Calculated properties

Calculations on a neutral Ru monovacancy in Mg3Ru2Ga3 (space group P-62m) (24-atom cell, chemical potentials of the pure elements) with PET-MAD-S 1.6 (machine-learned potential) yield an E_f of 0.79 eV.
With DFT-LDA, we obtain for a neutral Sr monovacancy in Sr2Ag4ZnAl3 (space group P-4m2) (40-atom cell, chemical potentials of the pure elements) (remark: doubtful: it includes the strain energy of another functional's geometry) an E_f of 3.80 eV.
Calculations on a neutral Cu interstitial in In5GaP2Sb4 (space group Cm) (24-atom cell, from the pure elements) with r2SCAN+SOC (remark: doubtful: it includes the strain energy of another functional's geometry) yield an E_f of 1.52 eV.
With HSE06 hybrid DFT, we obtain for a neutral F interstitial in RbHgBiBr6 (space group P312) (27-atom cell, from the pure elements) (remark: doubtful: it includes the strain energy of another functional's geometry) an E_f of -1.11 eV.
Calculations on a neutral Se vacancy (next to 3 Zr) in LiZrMn2Se6 (space group P-3m1) (30-atom cell, from the pure elements) with PET-OMat-S (machine-learned potential) (remark: doubtful: it includes the strain energy of another functional's geometry) yield an E_f of 2.71 eV.
Calculations on a neutral Ra monovacancy in RaSr3S4 (space group Cmmm) (32-atom cell, chemical potentials of the pure elements) with r2SCAN+D4 yield an E_f of 7.65 eV.
Calculations on a neutral La vacancy (3-fold site) in La8Ge5Sb (space group I-4) (28-atom cell, from the pure elements) with PET-OMat-S (machine-learned potential) yield an E_f of 2.64 eV.
With DFT (PBEsol), we obtain for a neutral Pb antisite on the Te site (site 4 of 7) in Pb3CdSn3Te7 (space group P1) (28-atom cell, chemical potentials of the pure elements) an E_f of 1.81 eV.
With SCAN+rVV10, we obtain for a neutral Ge monovacancy (site 4 of 4) in SnGe7 (space group P-4m2) (supercell size: 32 atoms, chemical potential limit: Sn-rich) (remark: doubtful: it includes the strain energy of another functional's geometry) an E_f of 2.81 eV.
With r2SCAN meta-GGA, we obtain for a neutral Ga antisite on the Fe site in FeInGaO4 (space group Imma) (28-atom cell, chemical potentials of the pure elements) an E_f of 0.01 eV.
Calculations on a neutral Se vacancy (site 2 of 3) in Cd2SSe (space group Pm) (24-atom cell, from the pure elements) with PET-OMAD-S (machine-learned potential) yield an E_f of 2.60 eV.
Calculations on a neutral Pt antisite on the Sn site (10-fold site) in PtNi2Sn4 (space group R-3m) (28-atom cell, chemical potentials of the pure elements) with r2SCAN meta-GGA yield an E_f of 0.18 eV.
With BEEF-vdW, we obtain for a neutral Si antisite on the Ni site (next to 8 Ni and 4 Si) in Ni5Ga2Si (space group I4/mmm) (32-atom cell, chemical potentials of the pure elements) (remark: doubtful: it includes the strain energy of another functional's geometry) an E_f of -0.08 eV.
Calculations on a neutral B monovacancy in Mg2ZnBN3 (space group P63/mmc) (42-atom cell, chemical potentials of the pure elements) with r2SCAN meta-GGA yield an E_f of 5.94 eV.
Calculations on a neutral Cu monovacancy (next to 4 Cu and 8 Ti) in Ti3AgCu4 (space group Pmm2) (32-atom cell, chemical potentials of the pure elements) with DFT (PBEsol) yield an E_f of 1.59 eV.
With r2SCAN meta-GGA, we obtain for a neutral Nb antisite on the Ru site in Nb6RuIn (space group Pm-3) (32-atom cell, chemical potentials of the pure elements) an E_f of 0.81 eV.
Calculations on a neutral Cl monovacancy (site 4 of 6) in molybdenum nitride trichloride (space group P-1) (40-atom cell, chemical potentials of the pure elements) with DFT-LDA (remark: doubtful: it includes the strain energy of another functional's geometry) yield an E_f of 1.98 eV.
With r2SCAN meta-GGA, we obtain for a neutral Si-on-B antisite in T2-Ta5B2Si (space group I4/mcm) (32-atom cell, from the pure elements) an E_f of 0.54 eV.
With vdW-DF2, we obtain for a neutral Ni monovacancy in Y2Ni3Cu (space group P63/mmc) (36-atom cell, chemical potentials of the pure elements) (remark: doubtful: it includes the strain energy of another functional's geometry) an E_f of 1.65 eV.
Calculations on neutral interstitial Y in Y2CuSe (space group P21/m) (32-atom cell, chemical potentials of the pure elements) with HSE06 hybrid DFT (remark: doubtful: it includes the strain energy of another functional's geometry) yield an E_f of 3.94 eV.
Calculations on neutral interstitial Zn in MgLa2Zn3Al4 (space group P-4m2) (30-atom cell, chemical potentials of the pure elements) with PET-OMat-S (machine-learned potential) yield an E_f of 1.35 eV.
Calculations on a neutral In monovacancy (site 1 of 5) in In5AlAs6 (space group C2) (36-atom cell, chemical potentials of the pure elements) with MS-B86bl (remark: doubtful: it includes the strain energy of another functional's geometry) yield an E_f of 3.34 eV.
Calculations on a neutral O vacancy (site 3 of 4) in YScGe2O7 (space group C2) (33-atom cell, from the pure elements) with DFT (PBEsol) yield an E_f of 3.74 eV.
Calculations on a neutral Sn monovacancy in BeCdSn2As4 (space group I-42m) (32-atom cell, chemical potentials of the pure elements) with PET-OMat-S (machine-learned potential) yield an E_f of 3.41 eV.